DFT results

Crystal	Symmetry	Case	Functional	Remark	Result
Nb2Se8TaW	Imm2	neutral tungsten antisite on the niobium site, 24-atom cell	GFN1-xTB (tight binding)	doubtful: the cell's symmetry or starting geometry may have kept it from a lower structure	DOS near E_F (about ±0.4 eV) 0.602 states/eV per atom
NaTaOCl4	-	neutral Na vacancy in a sheet, 28-atom cell	HSE06	-	theoretical max. energy gap near E_F 3.816 eV; theoretical energy separation between the highest filled and lowest empty states 0.000 eV; net spin magnetic moment per cell 1 μ_B; max. atomic spin moment m_s 0.073 μ_B
N3Si2Ti5	Immm	-	HSE06	-	DOS near E_F (about ±0.4 eV) 0.458 states/eV per atom
Al4S3Se2Te	Cm	-	r²SCAN	-	directionally averaged hole effective mass (harmonic mean) 0.659 mₑ; shear modulus (VRH average) 19.18 GPa; Young's modulus (Voigt–Reuss–Hill average) 47.63 GPa; alloy formation enthalpy from the I41md parent compounds Al2S2Se and Al2Te2Se 8.832 meV atom⁻¹; ν_VRH 0.242; longitudinal wave velocity of the polycrystalline aggregate 4.308 km/s
In2Mg6Zn	P-62m	neutral indium antisite on the magnesium site (13-fold site), 27-atom cell	r2SCAN+D3(BJ)	-	DOS near E_F (about ±0.4 eV) 0.363 states/eV per atom
FeB-type titanium monoboride(110) surface	-	8.1 Å film	PBEsol	-	workfunction 3.91 eV
CoPt4	R-3m	-	PBEsol	-	DOS near E_F (about ±0.2 eV) 1.199 states/eV per atom; spin polarisation of the electronic states near the Fermi level -13.80 %; shear modulus (VRH average) 89.53 GPa; Young's modulus (Voigt–Reuss–Hill average) 242.1 GPa; elastic tensor component C11 454.0 GPa; elastic tensor component C12 205.5 GPa
Sc3CoAu2	P4/mmm	Zn substituting for Au, 25% Zn	r²SCAN	-	DOS near E_F (about ±0.4 eV) 0.581 states/eV per atom; spin polarisation of the electronic states near the Fermi level 11.92 %; max. atomic spin moment m_s 1.424 μ_B
Ca2Ge4NiPt3	P-4m2	neutral nickel antisite on the platinum site (5-fold site), 30-atom cell	PBEsol	-	DOS near E_F (about ±0.4 eV) 0.507 states/eV per atom
Au2Ge4Y3(010) surface	C2/m	6.6 Å film	r²SCAN	-	DOS near E_F (about ±0.2 eV) 0.564 states/eV per atom
wurtsalt N2ZnZr	P3m1	silicon at the nitrogen position (6-fold site), 1 in 18	MS-B86bl	-	theoretical energy separation between the highest filled and lowest empty states 0.349 eV
AsLa4S2Sn	P2/m	silicon at the arsenic position, 1 in 4	LDA	-	DOS near E_F (about ±0.4 eV) 0.334 states/eV per atom
In2GeSTe2	P3m1	-	LDA	-	DOS near E_F (about ±0.4 eV) 0.340 states/eV per atom
TiNbW2Al12	Pmmm	neutral Al vacancy (site 1 of 6), 32-atom cell	r²SCAN	-	DOS near E_F (about ±0.4 eV) 0.212 states/eV per atom
HfPtSi	Pnma	arsenic at the silicon position, 1 in 8	r²SCAN	-	substitution energy 0.78 eV
Ca2CuPd2(100) surface	Fdd2	4.8 Å film	SevenNet-0 (machine-learned potential)	-	surface energy per unit area 0.87 J/m2
Pb4SSe4Sn	C2/m	-	HSE06	doubtful: it includes the strain energy of another functional's geometry	heat of formation -0.55 eV atom⁻¹
Ag2CuSnSe4	I-42m	(100) surface, 8.5 Å film	PBEsol	-	workfunction 4.99 eV
Nb2Ru6VZn3	Immm	-	PET-OMAD-S (machine-learned potential)	-	bulk modulus B_0 226 GPa
BiLa2Pd4Sb3	P-4m2	neutral antimony self-interstitial, 30-atom cell	r²SCAN	-	DOS near E_F (about ±0.4 eV) 0.414 states/eV per atom
Mo2GaC MAX phase	P63/mmc	Si substituting for Ga, 1 in 8	LDA	doubtful: it includes the strain energy of another functional's geometry	substitution energy -0.12 eV
CoNi10Pd	Imm2	-	BEEF-vdW	-	DOS near E_F (about ±0.4 eV) 1.517 states/eV per atom; spin polarisation of the electronic states near the Fermi level -72.02 %; max. atomic spin moment m_s 1.790 μ_B
SbScSr(100) surface	P4/nmm	6.8 Å film	PET-OMat-S (machine-learned potential)	-	surface energy per unit area 0.66 J/m2
Ca2InPd4Sn(10-10) surface	P-3m1	11.8 Å film	AM05	-	DOS near E_F (about ±0.2 eV) 0.507 states/eV per atom
FeIr2Rh(100) surface	I4/mmm	3.8 Å film	LDA	doubtful: it includes the strain energy of another functional's geometry	surface energy per unit area 3.48 J/m2
LaPt2Y	Amm2	calcium at the lanthanum position, 1 in 6	HSE06	-	substitution energy 0.69 eV
AgCsS3Te(001) surface	P21/c	8.2 Å film	LDA	-	ionisation energy 5.09 eV
CSi4	C2	arsenic at the silicon position (site 4 of 5), 1 in 32	r2SCAN+D4+SOC	-	substitution energy 1.51 eV
MoN2Zr	R-3	neutral molybdenum antisite on the zirconium site (site 2 of 2), 48-atom cell, from the pure elements	PBEsol	-	ΔE_f 1.97 eV
Y4AsTe3	I4/mmm	-	PBEsol	-	softest optical mode frequency at q = 0 (negative if unstable) 44.41 1/cm
Cu3SbSe4	P-43m	phosphorus at the selenium position, 1 in 16	PBEsol	-	DOS near E_F (about ±0.4 eV) 0.456 states/eV per atom
GaPd2SrZn	I-4m2	neutral gallium self-interstitial, 25-atom cell, from the pure elements	r²SCAN	-	ΔE_f 0.76 eV